DFT results

DFT (r2SCAN) predicts that a F-on-C substitution neighboring a Ga-on-Si substitution in 4H-silicon carbide (4H polytype, charge 0, on the Si site with 4 C at 1.89 to 1.90 Å and the C site with 4 Si at 1.89 Å, atom: C with 3 Si at 1.85 to 1.87 Å and 1 Ga at 1.95 Å, 2.0 Å from the defect) has a C Bader charge q (ground state) of -2.50 e and a shift in the QTAIM atomic charge of C from its value in the defect-free crystal of 0.27 e.
optB86b-vdW on r2SCAN geometries predicts that migration of the In interstitial in NiSi2 (nickel disilicide) (space group Fm-3m, #225) (remark: not checked against measurements) has an Em (3D) of 1.90 eV and a solution energy at the highest saddle point, relative to bulk In of 6.53 eV.
DFT (r2SCAN) gives a Ga atom (bonded to 5 O; 3.99 Å from the defect) at an O vacancy (charge 0; the missing O was bonded to 3 Ga; nearest metals Ga at 1.6 Å, Ga at 1.7 Å, Ga at 2.1 Å, Zn at 2.8 Å and Ga at 3.0 Å) in a-GaZnO (Ga:Zn = 5:1) (remark: not checked against measurements; a learned potential made the glass; with the core hole its sign may differ) an initial-state chemical shift of the Ga 1s binding energy from its mean in the defect-free film of -0.37 eV and an initial-state gallium 1s core-electron binding energy minus that of the same atom without the defect of -0.02 eV.
DFT (r2SCAN) gives H diffusion along the Σ13 (31-40)[0001] symmetric tilt grain boundary in hcp Ru (remark: this method missed its lab check) a diffusion activation energy along [0001], including any defect formation of 0.21 eV, a diffusion activation energy along [5-720], including any defect formation of 0.76 eV, an activation energy difference relative to bulk diffusion, along the easiest direction of -0.31 eV and an activation enthalpy of s·δ·Dgb relative to volume diffusion, lowest-energy direction of -0.53 eV.
r2SCAN+rVV10 gives an In-on-Ge substitution in Ge4S3Se (space group P-1, #2) (alloy with ordered site occupancy, 2i crystallographic site with 3 adjacent sulfur atoms, 2.44 Å away on average) a number of unpaired electrons (q = 0) of 1, a number of unpaired electrons (q = -1) of 0.0 and an on-site magnetic moment of In in the 0 charge state, integrated over the PAW sphere of 0.21 μB.
r2SCAN on HSE06 geometries predicts that F on O's site next to Sn on Hf's site in monoclinic HfO2 (space group P21/c) (charge 0, spin 1/2, on the O site with 3 Hf at a mean 2.08 Å, about C1 symmetry, nucleus: O with 2 Hf at 2.01 to 2.10 Å and 1 Sn at 2.05 Å, 2.05 Å from the atom with the most spin) (remark: this charge is never the stable one) has a ¹⁷O NQCC of -2.15 MHz and a local spin population from Voronoi analysis of 0.073 electrons.
DFT (r2SCAN) predicts that an In atom (bonded to 5 O; 3.53 Å from the defect) at an O vacancy holding one H (charge +1; as H on metal; the missing O was bonded to 5 Zn; nearest metals Zn at 1.9 Å, Zn at 2.0 Å, Zn at 2.1 Å, Zn at 2.4 Å and Zn at 2.5 Å) in a-InZnO (In:Zn = 1:2) (remark: not checked against measurements; a learned potential made the glass; without the cell's charged background, about 0.2 eV higher per unit of positive charge; with the core hole its sign may differ) has an initial-state chemical shift of the In 1s binding energy from its mean in the defect-free film of 0.22 eV and an initial-state indium 1s core-electron binding energy minus that of the same atom without the defect of -0.01 eV.
LAK on r2SCAN geometries predicts that a Ga atom (bonded to 4 O; 2.84 Å from the defect) at interstitial H (charge +1; as a hydroxyl; nearest metals Ga at 2.3 Å, Ga at 2.4 Å, Ga at 2.7 Å, Ga at 2.8 Å and In at 2.9 Å) in a-InGaO (In:Ga = 1:1) (remark: such values missed their lab check; a learned potential made the glass) has a C_Q(⁷¹Ga) of 21.5 MHz.
B2GP-PLYP-D3(BJ)//ωB97X-D3(BJ) gives gaseous TeCl(NHtBu) (name: (tert-butylamido)chlorotellurium) (remark: not checked against measurements) a vertical IP of 8.14 eV, an EA_vert of 0.07 eV, an EA_adiab of 1.47 eV and a VDE (anion) of 2.88 eV.
DFT (r2SCAN) gives migration of the K interstitial in rutile germanium dioxide (path: the lowest for long-range travel along one line, charge +1) (remark: not checked against measurements) a ΔP_min, lowest principal value of the transition-state elastic dipole tensor less the orientational average of the ground-state one (P > 0 for expansion) of -0.2 eV, an intermediate principal value of the saddle-point elastic dipole tensor relative to the orientation-averaged ground state (positive = expansive) of 1.9 eV and a largest principal value of the saddle-point elastic dipole tensor relative to the orientationally averaged ground-state dipole tensor (positive for lattice expansion) of 3.5 eV.
hybrid DFT (HSE06) gives a S-on-O substitution neighboring a Li interstitial in α-quartz silica (μ_tot(q = +1) = 0 μB, μ_tot(q = 0) = 1 μB) (remark: a lower electronic state was found; one charge is never the lowest (negative U); the pair isn't bound at some charges; from an extrapolated curve; such values missed their lab check) an E(q = 0, Req of q = +1) − E(q = 0, Req of q = 0) of 3.11 eV.
RPBE on rescaled r2SCAN geometries predicts that the substitutional-interstitial Ta-H pair (Ta on the Mo site) in Mo (molybdenum) (space group Im-3m, #229) (supercell, N_sites = 108) (remark: not checked against measurements; only an order of magnitude, with no vibrational entropy) has an equilibrium log₁₀[c_pair/(c1 c2)] in dilute solution at 100 °C (c1 and c2 for unpaired atoms, all concentrations per host atom) of 1.6 and an equilibrium log₁₀[c_pair/(c1 c2)] in dilute solution at 400 °C (c1 and c2 for unpaired atoms, all concentrations per host atom) of 1.4.
DFT (r2SCAN) predicts that vacancy-mediated migration of Mn in Os (osmium) (space group P63/mmc, #194) (substituting for Os, as a complex with a vacant Os site) has a QTAIM (Bader) net atomic charge of Mn at the saddle point of 0.73 e, a Mn magnetic moment at the saddle point of 2.65 μB, a transition-state relaxation volume of -2.9 Å³ and a minimum Mn-Os distance at the transition state of 2.42 Å.
r2SCAN+rVV10 predicts that a short-circuited Ir(111)/wurtzite Al0.67Sc0.33N(0001)/Ir(111) capacitor (8 cation planes thick, ordered alloy with zigzag chains of the rarer cation, fcc Ir strained to fit the film, abrupt single-domain model, polarized from bottom to top, with one N vacancy in the outermost layer at the bottom interface, one per 55 Å², neutral cell, planes counted from the interface that the polarization points away from) (remark: not checked against measurements) has a DOS at the Fermi level in cation layer 1 of 0.039 per eV per cation, a DOS at the Fermi level in cation layer 2 of 0.0029 per eV per cation, a DOS at the Fermi level in cation layer 3 of 0.00055 per eV per cation, a DOS at the Fermi level in cation layer 4 of 9.8e-05 per eV per cation, a DOS at the Fermi level in cation layer 5 of 0.00025 per eV per cation and a DOS at the Fermi level in cation layer 6 of 0.00097 per eV per cation.
LAK on r2SCAN geometries predicts that a Ga atom (neighbours O at 1.86, 1.88, 1.89 and 2.05 Å; H at 1.70 Å; nearest metal Ga at 2.78 Å; 1.7 Å from the defect) at an O vacancy holding one H (charge +1; as H on metal; the missing O was bonded to 1 In and 3 Ga; nearest metals Ga at 1.9 Å, Ga at 1.9 Å, Ga at 2.2 Å, In at 2.3 Å and Ga at 3.4 Å) in a-InGaO (In:Ga = 1:2) (remark: such values missed their lab check; a learned potential made the glass) has a C_Q(⁷¹Ga) of -21.5 MHz and a quadrupolar asymmetry parameter ηQ of 0.31.
DFT (r2SCAN) predicts that an In-on-Si substitution in Ni3Si (trinickel silicide) (space group Pm-3m, #221) (element-rich limits at μi = μi(pure element) or where a vacancy formation energy reaches zero, other compounds neglected) (remark: not checked against measurements) has a heat of solution of bulk indium at the Ni-rich limit of 0.27 eV and a heat of solution of bulk indium at the Si-rich limit of 2.01 eV.